Simulation summary

Q: What does r2SCAN with independent particles and r2SCANh's gap, at 800 nm give for Ga2 Se5 in I4/m, no. 87 (gap: own, wavelength: 800, thickness: 500)?
A: The refractive index at 800 nm (for photon energies below the direct gap) is 3.27 and the birefringence at 800 nm (if below the direct band gap) is 0.830.